At the r2SCAN level, interstitial Si in Zn2SnO4 (space group P4122) (remark: the guest may have taken a host atom's site) shows a nearest-neighbor Si-O distance (charge state +4) of 1.79 Å.